Relaxed structures from a DFT study of Ge on C's site next to interstitial C in C (Fd-3m)

They can include metastable forms and reference structures, such as a clean host or a free molecule. Learned potentials proposed many of the starting structures, and made any amorphous part.

A periodic cell (C256Ge), relaxed in DD-r2SCAN (17.3% exact exchange):
257
Lattice="-7.0916 7.0916 7.0916 7.0916 -7.0916 7.0916 7.0916 7.0916 -7.0916" pbc="T T T"
C 7.936 6.226 -4.4
C 5.322 5.324 -3.553
C 8.861 5.318 -3.543
C 7.06 7.097 -3.52
C 5.307 8.871 -3.539
C 6.211 2.666 -2.663
C 4.44 4.447 -2.669
C 7.977 4.431 -2.66
C 4.432 7.968 -2.66
C 6.194 6.209 -2.649
C 7.098 1.776 -1.776
C 10.638 1.768 -1.762
C 3.59 1.871 -1.809
C 8.864 3.543 -1.771
C 5.338 3.572 -1.779
C 3.551 5.327 -1.778
C 7.094 5.323 -1.772
C 5.316 7.087 -1.767
C 3.551 8.837 -1.779
C 6.215 0.894 -0.895
C 9.753 0.883 -0.883
C 2.743 1.045 -0.941
C 0.885 2.705 -0.886
C 4.463 2.709 -0.897
C 7.981 2.661 -0.888
C 6.216 4.445 -0.888
C 9.742 4.437 -0.885
C 2.664 4.45 -0.889
C 0.886 6.203 -0.885
C 4.434 6.206 -0.883
C 7.976 6.205 -0.885
C 2.661 7.959 -0.888
C 6.21 7.969 -0.882
C 4.451 9.713 -0.885
C 2.691 11.365 -0.924
C 3.661 0.15 -0.147
C 1.687 12.01 -0.084
C 10.64 0 -0.001
C 5.346 1.808 -0.007
C 8.865 1.771 -0.002
C 1.787 1.858 0.016
C 3.558 3.575 -0.001
C 7.1 3.554 -0.001
C 10.623 3.559 0.002
C 1.774 5.327 0.003
C 5.325 5.324 0.002
C 8.859 5.32 0.002
C 3.549 7.082 0.004
C 1.771 8.831 0
C 5.332 8.843 0.003
C 3.577 10.566 0
C -0.037 0.222 0.07
C 4.461 0.929 0.863
C 7.977 0.877 0.874
C 11.52 0.897 0.883
C 2.666 2.705 0.895
C 6.219 2.67 0.878
C 9.747 2.661 0.885
C 4.438 4.443 0.887
C 7.979 4.434 0.887
C 0.882 4.45 0.893
C 2.662 6.204 0.89
C 6.21 6.204 0.891
C 0.883 7.959 0.89
C 4.44 7.963 0.893
C 2.667 9.706 0.895
C 0.847 11.365 0.92
C -0.859 13.318 0.861
C 0.83 1.045 0.971
C 5.316 -0.005 1.76
C 8.866 -0.008 1.761
C 12.415 0.01 1.766
C 3.539 1.791 1.768
C 7.091 1.755 1.753
C 10.633 1.773 1.771
C -0.038 1.871 1.819
C 5.317 3.546 1.766
C 8.859 3.539 1.77
C 1.77 3.575 1.786
C -0.006 5.327 1.779
C 3.548 5.323 1.777
C 7.091 5.315 1.775
C 1.775 7.082 1.778
C 5.326 7.084 1.781
C -0.007 8.837 1.779
C 3.553 8.84 1.782
C 1.771 10.566 1.806
C 0.007 12.402 1.758
C 1.624 0.15 1.889
C 7.977 -0.889 2.65
C 11.53 -0.883 2.649
C 6.199 0.873 2.646
C 9.75 0.871 2.645
C 7.973 2.621 2.629
C 6.202 4.416 2.65
C -0.886 11.522 2.649
C 4.449 -0.906 2.678
C -0.9 0.909 2.671
C 2.634 0.929 2.689
C 0.874 2.709 2.691
C 4.427 2.659 2.656
C 11.515 2.665 2.66
C -0.898 4.447 2.669
C 2.658 4.443 2.666
C 9.741 4.431 2.667
C 0.888 6.206 2.663
C 4.435 6.199 2.664
C 7.976 6.202 2.667
C -0.889 7.968 2.661
C 2.664 7.963 2.669
C 0.887 9.713 2.68
C 4.437 9.734 2.666
C 2.667 11.476 2.692
C 7.093 -3.531 3.539
C 10.642 -3.52 3.527
C 8.866 -1.767 3.536
C 3.531 -0.005 3.544
C 7.088 -0.012 3.537
C 10.641 -0.005 3.537
C 8.863 1.739 3.522
C 5.305 1.751 3.534
C 3.537 3.546 3.546
C 7.082 3.478 3.496
C 10.628 3.537 3.544
C 5.314 5.308 3.543
C 0.004 7.087 3.545
C -1.768 8.871 3.536
C 0.004 10.633 3.543
C 5.332 -1.773 3.561
C 1.764 1.808 3.575
C -0.008 3.572 3.567
C -1.782 5.324 3.551
C 1.773 5.324 3.554
C 8.839 5.31 3.557
C 3.552 7.084 3.555
C 1.774 8.843 3.561
C 3.544 10.608 3.571
C 6.2 -4.406 4.429
C 9.764 -4.382 4.406
C 4.428 -2.66 4.439
C 7.979 -2.645 4.427
C 2.651 -0.888 4.433
C 6.208 -0.892 4.437
C 9.754 -0.887 4.425
C 0.876 0.894 4.443
C 4.418 0.873 4.427
C 7.974 0.864 4.42
C 6.187 2.618 4.416
C 9.751 2.605 4.403
C -0.892 2.666 4.439
C 2.649 2.67 4.447
C 7.955 4.32 4.36
C -2.671 4.43 4.434
C 0.883 4.445 4.445
C 4.421 4.416 4.431
C -0.878 6.209 4.423
C 2.662 6.204 4.438
C 6.212 6.174 4.441
C -2.649 8 4.421
C 0.89 7.969 4.438
C 4.442 7.972 4.441
C 2.661 9.733 4.447
C -4.46 6.226 4.461
C 6.989 5.088 5.218
C 7.082 -5.263 5.311
C 5.31 -3.531 5.322
C 8.869 -3.516 5.311
C 3.537 -1.773 5.32
C 7.092 -1.767 5.321
C 1.763 -0.002 5.322
C 5.308 -0.012 5.317
C 8.864 -0.011 5.314
C 7.078 1.735 5.307
C -0.005 1.776 5.327
C 3.524 1.755 5.32
C 8.871 3.445 5.268
C -1.778 3.542 5.325
C 5.267 3.478 5.311
C 1.77 3.554 5.329
C -3.563 5.31 5.328
C 0 5.323 5.322
C 3.546 5.315 5.32
C -1.749 7.097 5.289
C 1.775 7.088 5.324
C 5.333 7.09 5.337
C -5.25 7.313 5.284
C 7.904 5.538 6.132
C 6.166 -6.119 6.215
C 4.413 -4.409 6.21
C 6.198 -2.645 6.208
C 4.421 -0.889 6.206
C 2.645 0.877 6.206
C 6.191 0.864 6.203
C 4.4 2.621 6.202
C 7.965 2.599 6.194
C 0.884 2.661 6.21
C 6.131 4.32 6.184
C -0.889 4.431 6.206
C 2.658 4.434 6.208
C -2.629 6.226 6.165
C 0.887 6.205 6.205
C 4.438 6.202 6.204
C -6.129 6.823 6.283
C 5.286 -5.269 7.096
C 7.082 -3.516 7.098
C 5.307 -1.767 7.095
C 0.003 -0.004 7.095
C 3.532 -0.008 7.094
C 7.085 -0.011 7.093
C 5.293 1.739 7.092
C 1.769 1.771 7.093
C 7.039 3.445 7.1
C 0 3.543 7.093
C 3.542 3.539 7.087
C -1.771 5.318 7.09
C 1.773 5.32 7.088
C 5.328 5.31 7.068
C 0.001 7.09 7.084
Ge -4.514 6.202 7.898
C 6.177 -4.382 7.992
C 4.415 -2.646 7.984
C 2.65 -0.887 7.983
C 6.196 -0.887 7.983
C 0.888 0.883 7.982
C 4.416 0.871 7.979
C -0.873 2.641 7.981
C 6.174 2.605 7.98
C 2.656 2.661 7.975
C -2.629 4.385 7.988
C 0.887 4.437 7.971
C 4.438 4.431 7.97
C -0.887 6.204 7.971
C 2.662 6.204 7.97
C 5.298 -3.52 8.871
C 3.532 -1.768 8.872
C 1.77 0 8.869
C 5.308 -0.005 8.87
C 0.009 1.768 8.867
C 3.542 1.773 8.862
C -1.749 3.516 8.864
C 5.316 3.537 8.857
C 1.773 3.559 8.852
C 0 5.319 8.858
C 3.551 5.323 8.852
C -3.453 5.199 8.959
C 2.654 0.897 9.749
C 0.89 2.683 9.733
C 4.431 2.665 9.744
C -0.881 4.432 9.748
C 2.664 4.446 9.736
C 4.42 -0.883 9.759
C -0.879 0.881 9.763
C 3.537 0.01 10.644
C -1.767 1.769 10.645
C 1.775 1.823 10.606
C 0.016 -0.002 10.654
C 0.895 0.972 11.487

A periodic cell (C256Ge, charge -1, net moment 1 μB), relaxed in DD-r2SCAN (17.3% exact exchange):
257
Lattice="-7.0916 7.0916 7.0916 7.0916 -7.0916 7.0916 7.0916 7.0916 -7.0916" pbc="T T T"
C 5.327 7.102 -5.328
C 7.939 6.228 -4.4
C 5.324 5.324 -3.555
C 8.861 5.32 -3.547
C 7.06 7.097 -3.52
C 5.308 8.871 -3.539
C 6.212 2.667 -2.664
C 4.442 4.448 -2.67
C 7.979 4.432 -2.662
C 4.433 7.966 -2.66
C 6.195 6.209 -2.649
C 7.099 1.776 -1.776
C 10.639 1.769 -1.764
C 3.596 1.878 -1.812
C 8.865 3.544 -1.773
C 5.341 3.574 -1.779
C 3.552 5.326 -1.778
C 7.095 5.324 -1.773
C 5.317 7.085 -1.767
C 3.552 8.833 -1.78
C 2.753 1.051 -0.952
C 6.215 0.895 -0.895
C 9.755 0.883 -0.884
C 0.887 2.703 -0.885
C 4.467 2.713 -0.899
C 7.982 2.662 -0.888
C 2.665 4.45 -0.889
C 6.219 4.446 -0.889
C 9.742 4.437 -0.886
C 0.885 6.201 -0.887
C 4.435 6.205 -0.883
C 2.662 7.956 -0.888
C 6.212 7.967 -0.881
C 4.456 9.707 -0.883
C 2.691 11.331 -0.925
C 3.676 0.159 -0.149
C 1.69 11.914 -0.082
C 5.349 1.811 -0.006
C 8.866 1.771 -0.003
C 1.789 1.858 0.017
C 3.559 3.576 -0.001
C 7.102 3.555 -0.001
C 1.774 5.326 0.002
C 5.327 5.325 0.002
C 8.86 5.321 0.002
C 3.55 7.081 0.004
C 1.771 8.827 -0.001
C 5.335 8.839 0.003
C 3.582 10.556 -0.002
C -0.027 0.221 0.059
C 4.462 0.929 0.861
C 7.978 0.877 0.874
C 11.523 0.898 0.882
C 2.667 2.705 0.895
C 6.221 2.672 0.878
C 9.747 2.661 0.885
C 0.883 4.45 0.893
C 4.44 4.444 0.887
C 7.981 4.434 0.887
C 2.663 6.203 0.891
C 6.212 6.203 0.892
C 0.884 7.956 0.89
C 4.442 7.961 0.894
C 2.669 9.7 0.897
C 0.847 11.331 0.919
C -0.852 13.321 0.856
C 0.82 1.051 0.981
C 5.312 -0.004 1.758
C 8.866 -0.009 1.759
C 3.54 1.791 1.768
C 7.092 1.756 1.753
C 10.634 1.773 1.769
C -0.04 1.878 1.824
C 5.32 3.547 1.767
C 8.86 3.54 1.771
C 1.771 3.576 1.787
C -0.006 5.326 1.779
C 3.551 5.323 1.779
C 7.093 5.315 1.777
C 1.776 7.081 1.778
C 5.328 7.084 1.783
C -0.008 8.833 1.78
C 3.554 8.837 1.782
C 1.77 10.556 1.81
C 0.012 12.4 1.754
C 1.623 0.159 1.904
C 7.977 -0.89 2.648
C 11.533 -0.883 2.647
C 6.197 0.873 2.645
C 9.751 0.869 2.642
C 7.974 2.621 2.63
C -0.883 11.522 2.647
C 4.435 -0.905 2.663
C -0.9 0.911 2.672
C 2.633 0.929 2.69
C 0.874 2.713 2.695
C 4.428 2.659 2.656
C 11.515 2.665 2.66
C -0.898 4.448 2.67
C 2.659 4.444 2.668
C 6.205 4.417 2.653
C 9.741 4.431 2.669
C 0.889 6.205 2.663
C 4.439 6.199 2.667
C 7.977 6.203 2.67
C -0.888 7.966 2.661
C 2.666 7.961 2.67
C 0.889 9.707 2.683
C 4.436 9.737 2.664
C 2.665 11.488 2.677
C 7.092 -3.531 3.538
C 10.643 -3.519 3.526
C 8.866 -1.767 3.535
C 3.53 -0.004 3.54
C 7.086 -0.013 3.534
C 10.642 -0.007 3.535
C 8.864 1.734 3.518
C 5.306 1.752 3.534
C 3.539 3.547 3.548
C 7.084 3.481 3.5
C 10.628 3.535 3.544
C 5.321 5.309 3.549
C 0.005 7.085 3.545
C -1.767 8.871 3.536
C 0.006 10.632 3.542
C 5.324 -1.771 3.552
C 1.766 1.811 3.577
C -0.007 3.574 3.569
C -1.783 5.324 3.552
C 1.774 5.325 3.555
C 8.841 5.311 3.561
C -3.556 7.102 3.555
C 3.555 7.084 3.556
C 1.775 8.839 3.563
C 3.541 10.614 3.563
C 6.202 -4.408 4.43
C 9.765 -4.38 4.404
C 4.426 -2.658 4.434
C 7.979 -2.646 4.425
C 2.65 -0.887 4.429
C 6.204 -0.893 4.432
C 9.754 -0.888 4.423
C 0.877 0.895 4.443
C 4.417 0.873 4.425
C 7.973 0.861 4.417
C 6.188 2.618 4.416
C 9.751 2.597 4.397
C -0.892 2.667 4.44
C 2.65 2.672 4.449
C 7.958 4.323 4.367
C -2.673 4.43 4.437
C 0.883 4.446 4.447
C 4.425 4.417 4.433
C -0.877 6.209 4.423
C 2.664 6.203 4.44
C -2.648 8.003 4.42
C 0.891 7.967 4.44
C 4.445 7.972 4.442
C 2.662 9.735 4.444
C -4.463 6.23 4.468
C 6.223 6.176 4.451
C 7.008 5.102 5.236
C 7.084 -5.268 5.312
C 5.31 -3.531 5.32
C 8.869 -3.516 5.311
C 3.537 -1.773 5.317
C 7.09 -1.768 5.318
C 1.764 -0.001 5.321
C 5.306 -0.013 5.314
C 8.864 -0.013 5.312
C 7.078 1.73 5.306
C -0.004 1.776 5.327
C 3.525 1.756 5.32
C 8.873 3.431 5.259
C -1.778 3.541 5.326
C 5.272 3.481 5.312
C 1.771 3.555 5.33
C -3.566 5.308 5.331
C -0.001 5.324 5.323
C 3.549 5.315 5.321
C -1.748 7.097 5.288
C 1.776 7.087 5.325
C 5.338 7.091 5.338
C -5.26 7.313 5.293
C 6.174 -6.126 6.218
C 4.414 -4.408 6.21
C 6.197 -2.646 6.207
C 0.886 -0.886 6.207
C 4.42 -0.89 6.205
C 2.646 0.877 6.206
C 6.19 0.861 6.201
C 4.402 2.621 6.202
C 7.963 2.591 6.191
C 0.884 2.662 6.21
C 6.139 4.323 6.186
C -0.89 4.432 6.207
C 2.659 4.434 6.209
C 7.933 5.532 6.161
C -2.628 6.228 6.167
C 0.887 6.205 6.206
C 4.442 6.203 6.205
C -6.014 6.809 6.398
C 5.289 -5.27 7.093
C 3.531 -3.532 7.092
C 7.083 -3.516 7.097
C 5.307 -1.767 7.094
C 0.005 -0.005 7.095
C 3.531 -0.009 7.094
C 7.084 -0.013 7.092
C 5.29 1.734 7.092
C 1.769 1.771 7.094
C 7.031 3.431 7.101
C 0 3.544 7.093
C 3.543 3.54 7.088
C -1.775 5.32 7.089
C 1.774 5.321 7.088
C 5.333 5.311 7.069
C 0.001 7.091 7.084
C 3.551 7.092 7.09
Ge -4.615 6.237 7.796
C 6.176 -4.38 7.993
C 4.415 -2.645 7.984
C 2.649 -0.887 7.983
C 6.196 -0.888 7.982
C 0.888 0.883 7.983
C 4.414 0.869 7.979
C -0.875 2.643 7.981
C 6.169 2.597 7.979
C 2.657 2.661 7.975
C -2.642 4.396 7.985
C 0.886 4.437 7.97
C 4.441 4.431 7.969
C -0.89 6.204 7.97
C 2.664 6.204 7.969
C 5.298 -3.519 8.871
C 3.531 -1.768 8.873
C 1.77 0 8.871
C 5.307 -0.007 8.87
C 0.008 1.769 8.867
C 3.541 1.773 8.862
C -1.756 3.522 8.861
C 5.316 3.535 8.856
C 1.773 3.559 8.851
C -3.481 5.227 8.93
C -0.002 5.319 8.856
C 3.553 5.324 8.851
C 0.89 2.683 9.734
C 4.432 2.665 9.743
C -0.885 4.433 9.746
C 2.665 4.447 9.734
C 4.419 -0.883 9.761
C -0.878 0.881 9.764
C 2.654 0.898 9.751
C -1.767 1.771 10.645
C 1.774 1.822 10.609
C 0.019 0 10.658
C 0.898 0.966 11.493

A periodic cell (C256Ge, charge +1, net moment 1 μB), relaxed in r2SCAN:
257
Lattice="-7.1201 7.1201 7.1201 7.1201 -7.1201 7.1201 7.1201 7.1201 -7.1201" pbc="T T T"
C 7.11 5.348 -5.338
C 5.343 7.122 -5.341
C 4.456 6.234 -4.451
C 6.225 4.452 -4.448
C 7.112 3.563 -3.556
C 5.338 5.338 -3.562
C 3.566 7.12 -3.561
C 9.776 2.691 -2.656
C 4.447 4.433 -2.684
C 8.003 4.456 -2.666
C 6.229 6.229 -2.67
C 4.456 8.009 -2.671
C 2.68 9.779 -2.666
C 10.681 1.79 -1.779
C 5.337 3.541 -1.792
C 8.892 3.566 -1.77
C 3.56 5.311 -1.805
C 7.115 5.336 -1.778
C 5.341 7.119 -1.785
C 3.571 8.896 -1.78
C 1.79 10.662 -1.769
C 6.226 0.89 -0.892
C 4.445 2.657 -0.897
C 8.01 2.66 -0.891
C 2.663 4.434 -0.895
C 6.231 4.416 -0.907
C 4.44 6.184 -0.923
C 8.012 6.226 -0.885
C 2.65 7.992 -0.909
C 0.893 9.779 -0.879
C 0.891 13.339 -0.88
C 3.463 6.998 -0.096
C 3.556 0.004 -0.003
C 7.123 0.007 -0.004
C 10.689 0.004 -0.003
C 1.772 1.774 -0.005
C 5.336 1.771 -0.003
C 8.907 1.775 -0.002
C 3.552 3.538 -0.007
C 7.125 3.532 -0.006
C 1.754 5.31 0.001
C 5.339 5.277 -0.027
C 8.904 5.33 0.005
C -0.002 7.12 0.007
C 7.118 7.112 0.007
C 1.779 8.896 0.012
C -0.002 10.667 0.017
C -0.001 14.237 0
C 2.663 -0.879 0.89
C 6.232 -0.874 0.885
C 9.803 -0.878 0.887
C 13.346 -0.888 0.892
C 0.885 0.889 0.888
C 4.446 0.889 0.887
C 8.016 0.888 0.887
C 11.576 0.889 0.888
C 2.662 2.657 0.886
C 6.231 2.651 0.887
C 9.804 2.655 0.89
C 0.875 4.433 0.888
C 4.442 4.408 0.883
C 8.042 4.393 0.884
C 6.283 6.074 0.857
C -0.892 6.234 0.897
C 2.636 6.184 0.881
C 0.888 8.009 0.897
C -0.892 9.783 0.901
C 2.637 9.833 0.913
C 0.874 11.582 0.898
Ge 4.519 8.015 0.96
C 3.547 -1.752 1.782
C 7.127 -1.752 1.775
C 10.692 -1.768 1.78
C 1.773 0.005 1.779
C 5.337 0.007 1.778
C 8.908 0.005 1.778
C -0.004 1.777 1.778
C 3.556 1.771 1.777
C 7.124 1.769 1.78
C 10.69 1.773 1.779
C 1.767 3.541 1.778
C 5.34 3.527 1.781
C 8.923 3.526 1.78
C -1.778 3.558 1.779
C 7.173 5.237 1.767
C -0.003 5.338 1.779
C 3.532 5.277 1.78
C -1.782 7.122 1.784
C 1.774 7.119 1.782
C -0.004 8.9 1.788
C -1.782 10.679 1.783
C 1.75 10.715 1.787
C 5.432 6.732 1.873
C 3.439 9.048 1.93
C 2.639 -2.624 2.681
C 6.229 -2.628 2.67
C 9.806 -2.649 2.667
C 0.878 -0.879 2.672
C 4.444 -0.874 2.673
C 8.015 -0.877 2.668
C -0.89 0.89 2.669
C 2.667 0.89 2.667
C 6.229 0.887 2.67
C 9.798 0.887 2.67
C 8.021 2.648 2.673
C -2.66 2.663 2.669
C 0.885 2.662 2.666
C 4.446 2.651 2.672
C 2.652 4.416 2.672
C 6.241 4.389 2.682
C 9.815 4.417 2.671
C -0.889 4.452 2.666
C 4.416 6.074 2.724
C 8.079 6.12 2.665
C 0.889 6.229 2.67
C -0.892 8.01 2.671
C 2.633 8.03 2.712
C 0.877 9.798 2.679
C 6.311 7.355 2.752
C 3.516 -3.467 3.599
C 7.128 -3.509 3.569
C 1.761 -1.756 3.566
C 5.334 -1.752 3.568
C 8.906 -1.767 3.557
C -0.003 0.004 3.558
C 3.555 0.007 3.564
C 7.118 0.005 3.559
C -1.773 1.78 3.557
C 1.782 1.775 3.554
C 5.339 1.769 3.565
C 8.908 1.769 3.563
C -3.544 3.546 3.56
C 3.553 3.532 3.566
C 7.131 3.523 3.572
C 0.003 3.563 3.553
C 5.326 5.237 3.614
C -1.779 5.348 3.551
C 1.781 5.336 3.556
C 8.942 5.284 3.57
C -3.561 7.117 3.56
C -0.003 7.124 3.558
C 3.566 7.112 3.559
C -1.783 8.897 3.557
C 1.751 8.905 3.592
C 7.219 6.919 3.66
C 9.792 -0.891 4.444
C 0.901 0.893 4.438
C 8.005 0.884 4.446
C -0.882 2.677 4.438
C -2.663 4.462 4.435
C 0.893 4.456 4.444
C -0.889 6.241 4.439
C -2.673 8.009 4.446
C 4.462 8.023 4.436
C -0.895 9.782 4.446
C 6.223 -4.371 4.491
C 4.436 -2.622 4.477
C 8.014 -2.647 4.455
C 2.662 -0.877 4.459
C 6.227 -0.877 4.456
C 4.446 0.889 4.457
C 6.232 2.648 4.462
C 2.668 2.66 4.451
C 4.443 4.393 4.483
C 8.023 4.413 4.464
C 6.225 6.12 4.52
C -4.441 6.219 4.452
C 2.674 6.226 4.453
C 0.877 8.013 4.462
C 8.893 -3.564 5.334
C 7.116 -1.767 5.347
C 1.778 0.005 5.345
C 5.337 0.005 5.349
C 8.884 -0.001 5.326
C 0.031 1.785 5.312
C 3.557 1.775 5.348
C 7.122 1.769 5.349
C -1.774 3.595 5.311
C 1.789 3.566 5.333
C -3.554 5.341 5.34
C 3.564 5.33 5.345
C 0.005 5.364 5.322
C -5.335 7.112 5.346
C -1.782 7.125 5.334
C 1.784 7.125 5.339
C 5.353 7.111 5.339
C -3.566 8.894 5.334
C -0.007 8.895 5.343
C 5.334 -3.514 5.371
C 3.554 -1.755 5.358
C 5.339 3.526 5.364
C 7.129 5.284 5.383
C 8.003 -4.454 6.223
C 4.452 -4.441 6.235
C 2.671 -2.666 6.236
C 6.226 -2.649 6.247
C 4.446 -0.878 6.244
C 8.003 -0.891 6.233
C -0.849 0.91 6.194
C 2.665 0.892 6.238
C 6.229 0.887 6.239
C -2.648 2.713 6.198
C 0.903 2.691 6.217
C 4.449 2.655 6.245
C -4.448 4.451 6.234
C -0.88 4.496 6.201
C 2.675 4.454 6.232
C -2.671 6.241 6.224
C 0.897 6.243 6.224
C 4.452 6.226 6.23
C -4.453 8.006 6.228
C 2.677 8.012 6.226
C 6.23 8.007 6.228
C 6.23 4.417 6.256
C -1.631 1.928 7
C 5.34 -5.34 7.119
C 3.562 -3.56 7.125
C 7.109 -3.565 7.12
C 5.339 -1.768 7.133
C 3.556 0.004 7.13
C 1.78 1.79 7.122
C 5.338 1.773 7.131
C -3.556 3.577 7.125
C 3.563 3.56 7.123
C 0.038 3.653 7.077
C -5.341 5.341 7.127
C 5.342 5.334 7.125
C -1.779 5.368 7.108
C 1.797 5.365 7.116
C -0.835 2.82 7.924
C 6.227 -4.454 8.008
C 4.452 -2.669 8.013
C 2.669 -0.894 8.013
C 0.875 0.903 8.023
C 4.447 0.889 8.017
C 2.674 2.679 8.013
C -2.678 4.492 8.003
C 0.915 4.498 7.998
C 4.452 4.451 8.013
C 0.047 1.984 8.826
C 3.564 -1.786 8.903
C 1.778 -0.009 8.914
C 3.558 1.78 8.901
C -1.795 3.64 8.886
C 1.81 3.606 8.895
C -0.982 1.511 9.699
C 4.451 -0.889 9.788
C 2.667 0.887 9.791
C 0.93 2.749 9.784
C 4.447 2.666 9.788
C -2.758 2.82 9.846
C 1.77 1.779 10.665
C -1.855 1.984 10.728
C 3.559 3.555 10.671
C 0.887 0.871 11.568
C 2.662 2.666 11.564
C -0.016 1.779 12.451
